DFT results

Q: What does r2SCAN+rVV10 give for HCl on clean Co(0001) (non-dissociative adsorption, θ = 1.19 nm⁻²) (remark: this method missed its lab check; at best metastable, as a reacted form is lower in r2SCAN+rVV10)?
A: The ΔE_ads (negative means binding) is -0.29 eV.

Q: What does r2SCAN+rVV10 give for BCl3/a-Al2O3 (7.2 F nm⁻²) (non-dissociative adsorption, θ = 0.90 nm⁻²) (remark: not checked against measurements; partly dissociated, with a bond stretched by over 18%; one small patch, and a learned potential made the glass; the surface is metastable, as it has a lower form; at best metastable, as a reacted form is lower in r2SCAN+rVV10; a bond of the surface opens)?
A: The ΔE_ads (negative means binding) is -1.53 eV.

Task: estimate the RPA@PBEsol//r2SCAN+rVV10 result for WF6 adsorbed on hydroxylated monoclinic HfO2(-111), with 2.3 terminal OH and 2.3 bridging OH per nm² (coverage 0.76 per nm², intact) (remark: not checked against measurements).
Answer: ΔE_ads (negative means binding) -2.43 eV

Q: What does RPA+rSE@PBEsol//r2SCAN+rVV10 give for O adatom on amorphous SiO2 with 4.1 OH/nm² (coverage of 0.69 nm⁻²) (remark: not checked against measurements; distant slab atoms move, so it may depend on the cell's size; one small patch, and a learned potential made the glass; the surface is metastable, as it has a lower form; a bond of the surface opens)?
A: The ΔE_ads (negative means binding) is -1.77 eV.

Task: estimate the rev-vdW-DF2 result for SiH3I on Co/Si-terminated CoSi(100) (remark: this method missed its lab check; some starts fell apart, so it may be short-lived).
Answer: binding energy to the surface (negative if bound) -2.04 eV and formation energy relative to SiH4(g), HI(g) and H2(g) -2.69 eV

Q: What does ωB97M-V//r2SCAN+rVV10 give for Si(OEt)4 adsorbed on Si(100)-(2×1), with one NH2 and one H on each dimer, and every NH2 on the same side of the row (coverage 0.85 per nm², intact) (remark: not checked against measurements)?
A: The ΔE_ads (negative means binding) is -0.83 eV.

Q: What does optB88-vdW//rev-vdW-DF2 give for Ir(acac)3 adsorbed on Ir(111) precovered with 11.2 Al per nm² (1.61 nm² cell, acac: acetylacetonate) (remark: the same calculation in rev-vdW-DF2 missed its lab check on clean surfaces; the search may have missed a lower arrangement of the layer)?
A: The binding energy to the surface (negative if bound) is -0.80 eV.

Task: estimate the rev-vdW-DF2//r2SCAN+rVV10 result for MgCp2 adsorbed on bare Si0.5Ge0.5(100), with buckled dimers (p(2×2)) (non-dissociative adsorption, θ = 0.82 nm⁻²) (remark: the same calculation in r2SCAN+rVV10 missed its lab check; partly dissociated, with a bond stretched by over 18%; one random arrangement of the alloy).
Answer: ΔE_ads (negative means binding) -1.63 eV

Task: estimate the RPBE//rev-vdW-DF2 result for CH3CHCH2(ads) on hex. MoSi2(10-11) (Si-term.) (remark: the same calculation in rev-vdW-DF2 missed its lab check).
Answer: binding energy to the surface (negative if bound) -0.70 eV and formation energy with CH4(g) and H2(g) as reference states 2.34 eV

Q: What does r2SCAN+rVV10 give for SiMeCl3 adsorbed on bare RuAl(110) (non-dissociative adsorption, θ = 1.00 nm⁻²) (remark: this method missed its lab check; at best metastable, as a reacted form is lower in r2SCAN+rVV10)?
A: The ΔE_ads (negative means binding) is -0.94 eV.

Q: What does r2SCAN+rVV10 give for NF3 adsorbed on bare Ru(0001) (coverage 0.99 per nm², intact) (remark: this method missed its lab check; at best metastable, as a reacted form is lower in r2SCAN+rVV10)?
A: The ΔE_ads (negative means binding) is -0.63 eV.

Task: estimate the r2SCAN+rVV10 result for Si(OEt)4 adsorbed on bare anatase TiO2(101) (non-dissociative adsorption, θ = 0.52 nm⁻²) (remark: not checked against measurements; at best metastable, as a reacted form is lower in r2SCAN+rVV10).
Answer: ΔE_ads (negative means binding) -1.75 eV